Calculated properties

DFT (LDA) gives the (110) facet of NaTl₂AlF₆ in Fm3̄m (8.8 Å film) a VBM depth below vacuum of 7.1 eV.